Simulation summary

According to GGA-PBEsol, CsCl-type CaPd (Pm-3m) has a C44 of 30.08 GPa, an unscreened plasma energy averaged over polarisation directions of 4.759 eV, a ρ × λ (directional average) of 16.24 10⁻¹⁶ Ω m², a Voigt-Reuss-Hill Poisson ratio ν_VRH of 0.350, a polycrystalline P-wave velocity of 3.940 km s⁻¹ and a transverse sound velocity vt of the polycrystalline aggregate of 1.892 km s⁻¹.